DD-RSH-CAM predicts that an Ir-for-In substitution in tetragonal Al1 In1 P2 (space group P-4m2, #115) has a minimum stable charge state of -2 e.
ωB97X-D3(BJ) gives the bimolecular gas-phase exchange reaction SiH$_{3}$N(CH$_{3}$)$_{2}$ + In(CH$_{3}$)$_{3}$ → SiH$_{2}$(CH$_{3}$)(N(CH$_{3}$)$_{2}$) + InH(CH$_{3}$)$_{2}$ an interatomic distance R(Si-C) of the newly created bond in the first product of 1.87 Å, a MBO of the newly formed Si–C bond in product 1 of 1.10, a q$_{Hirshfeld}$(Si) in product 1 of 0.36 e, a length of the newly formed In–H bond in the second product of 1.74 Å, a Mayer bond order of the new In-H bond in the second product of 0.93 and a charge on the indium centre in the second product by Hirshfeld partitioning of 0.55 e.
ωB97M-V//r²SCAN+rVV10 gives the ligand transfer F* + BCl3 → Cl* + BFCl2, which hands Cl to the added Hf atom (originally bonded to 6 F) on HfF$_{4}$(100) plus one HfF$_{4}$ unit (1.52 nm² surface cell) (remark: r2SCAN+rVV10 missed its lab check on barriers; a higher saddle may lie on the way; a more strongly bound state lies off this path) an overall barrier including desorption (largest rise from any state to a later one) of 0.58 eV.
r²SCAN predicts that an O vacancy plus added H and F near the interface between amorphous Al$_{2}$O$_{3}$ and the amorphous SiO$_{2}$ beneath it (0.6 Å from interface 1 on the amorphous Al$_{2}$O$_{3}$ side) (remark: one site in one model; includes a wider rearrangement of the stack; the same calculation in HSE06 missed its lab check) has a (+2/0) charge transition level above the a-Al$_{2}$O$_{3}$ VBM of 2.02 eV.
PBE0-D3(BJ)//ωB97X-D3(BJ) gives the gas-phase protolysis Pt(CH3)3Cp + PH3 → Pt(CH3)2(PH2)Cp + CH4 (remark: the same calculation in ωB97M-V missed its lab check on transition metals' reaction enthalpies) a ΔH$_{rxn}$ at 298 K of -91.7 kJ mol⁻¹.
RPBE//rev-vdW-DF2 predicts that the reaction Pt(CH3)2(CO)2(g) + 5/3 O3(g) → Pt(s) + 2/3 CO2(g) + 2 CO(g) + 5/3 O2(g) + 4/3 CH4(g) + 1/3 H2O(g) (remark: this method missed its lab check, putting depositions too far uphill) has a ΔE$_{elec}$ of reaction of -5.75 eV, a Δ$_{r}$G at 200 °C, p$_{i}$ = 1 bar for every gas of -7.86 eV, a Δ$_{r}$G at 300 °C, p$_{i}$ = 1 bar for every gas of -8.28 eV and a Δ$_{r}$G at 400 °C, p$_{i}$ = 1 bar for every gas of -8.68 eV.
ωB97X-D3(BJ) predicts that the initial complex of WO$_{2}$(CH$_{3}$)Cl with Al(CH$_{3}$)$_{3}$ on the gas-phase ligand-exchange pathway to WO$_{2}$(CH$_{3}$)$_{2}$ + Al(CH$_{3}$)$_{2}$Cl (singlet state) has an entropy difference ΔS vs. free reactants (298 K, 1 bar) of -194.5 J/(mol K), a length of the extra oxygen-aluminum bond connecting the two reaction partners of 1.89 Å, a MBO of the extra O–Al bond between the two reactants of 0.57 and a net charge of the first reactant fragment from Hirshfeld population analysis of 0.06 e.
r²SCAN predicts that H segregant at the coincidence interface between Cu(111) and β-Si$_{3}$N$_{4}$(0001) (solute coverage 1 atom per 0.50 nm², 9:1 coincidence cell, 0° rotation, Si$_{3}$N$_{4}$ strained -0.3% and -0.3%) (remark: this method missed its lab check; an idealized interface, with no sites tried inside the Si3N4; may not be fully relaxed; the conductor would break within itself first; the fracture surfaces are metastable; holds only for this coverage, as the guest rebuilds the face; includes a transfer of charge that parted faces wouldn't have) has a Rice-Wang change in work of separation per solute atom, solute on the Si$_{3}$N$_{4}$ fracture surface (negative if embrittling) of -1.20 eV and a solute effect on work of separation, ΔW$_{sep}$ per unit area, solute on the Si$_{3}$N$_{4}$ cleavage surface of -0.39 J/m^2.
LDA predicts that a SrTiO$_{3}$/SrHfO$_{3}$ superlattice (perovskite structure, (110) orientation) (layer thicknesses of 1 and 3 cation planes, no external stress, P21 phase, pseudocubic a ≤ b) (remark: not checked against measurements; omits the quantum motion that keeps real SrTiO3 non-polar) has a mean polar off-centring of titanium along the a axis of 0.000 Å, an average polar displacement of Ti along b of 0.000 Å and a polar displacement parallel to c averaged over titanium sites of 0.153 Å.
rev-vdW-DF2 predicts that SiH$_{3}$SiH$_{2}$SiH$_{2}$_ad on the NiSi(111) facet terminated by both Ni and Si and already bearing CH$_{2}$CHCH$_{2}$ at a surface density of 1.7 nm⁻² (surface cell area 1.16 nm²) has a shortest adsorbate-surface Si-Si bond length of 2.37 Å, a Si–H bond distance in the adsorbate of 1.50 Å and a Si-Si bond length of the adsorbed species of 2.36 Å.
PBEsol on r²SCAN geometries gives substitutional Zn on the Ni site in amorphous Ni$_{60}$Nb$_{40}$ (mean across local environments, one per site) (remark: not checked against measurements; a learned potential made the glass; only 2 sites gave a value) an E$_{f}$ of the substitutional defect relative to bulk Zn and bulk Ni of 0.47 eV.
HSE06 ΔSCF on r²SCAN+rVV10 geometries predicts that a C atom (in C13H17HfO4; bonded to H, 2 C and Hf; C-C 1.48 to 1.54 Å, C-Hf 2.29 Å) of the adsorbed product of the step O-Hf(MeCp)2(OMe)* + O3 → O-Hf(MeCp)(OMe)(MeCpO3)* (earlier: Hf(MeCp)2Me(OMe) binds at O-H and loses Me as CH4) on α-cristobalite SiO2(101) with 4.9 single silanols per nm² (coverage 0.61 per nm²) (remark: not checked against measurements; the product may have lower forms) has a core-level C 1s binding-energy shift (relative to C bonded to H, 2 C and Hf in gaseous Hf(MeCp)2Me(OMe), a mean over 4 such atoms) of -0.55 eV.